Calculated properties

Crystal; Symmetry; Case; Theory; Remark; ΔE_sub [eV]
TaSeTe; P-6m2; Bi substituting for Ta (next to 6 Te), 1 in 8; PET-MAD-S 1.6 (machine-learned potential); doubtful: it includes the strain energy of another functional's geometry; 2.27
CaN2; I4/mmm; B substituting for N, 1 in 16; MACE-MPA-0 (machine-learned potential); -; 0.26
ordered W0.5Mo0.5Al5; P312; point defect Cd_Al (site 5 of 5), 1 in 40; DFT (PBE); -; 1.33
B2SbAs; P-4m2; Si substituting for Sb, 1 in 8; DFT (PBE); doubtful; -0.65
shandite-type SnInCo3S2; -; point defect Sb_Sn, 1 in 4; DFT-LDA; doubtful: it includes the strain energy of another functional's geometry; 0.37
zirconium tin sulfide (ZrSnS4); P-3m1; substitutional vanadium impurity at the Zr site, 1 in 4; DFT-LDA; -; 2.83
ordered Hf0.75Ti0.25C; Pm-3m; point defect N_C (next to 4 Hf and 2 Ti), 1 in 16; r2SCAN meta-GGA; -; -2.28
MoGeSi; I4mm; point defect Nb_Mo, 1 in 9; SevenNet-0 (machine-learned potential); -; 0.12
intermetallic MgRuSn4; I4/mcm; point defect Cd_Mg, 1 in 4; rVV10; doubtful: it includes the strain energy of another functional's geometry; 0.68
willemite-II Si3N4; -; substitutional vanadium impurity at the Si site, 1 in 12; SCAN; doubtful: it includes the strain energy of another functional's geometry; 1.64
rutile-type VF2; -; point defect H_F, under +0.5% of biaxial strain in the (001) plane, 1 in 16; PW91; doubtful: it includes the strain energy of another functional's geometry; 4.22
intermetallic AuSn; Cmcm; point defect As_Sn, under -1.5% of biaxial strain in the (11-20) plane, 1 in 16; r2SCAN meta-GGA; doubtful: it includes the strain energy of another functional's geometry; 0.62